A (110) surface slab of Co1 Cr1 (parent-cubic {100} orientation, thickness of about 9 Å, with replacement of the outermost chromium by tungsten) was studied in DFT-LDA, where its density of states within about 0.2 eV of the Fermi level equals 1.182 states/eV per atom. Within DFT (PBEsol), the (110) surface of MoC (space group F-43m) (8.2 Å film) is found to have a density of states within about 0.2 eV of the Fermi level of 0.614 states/eV per atom.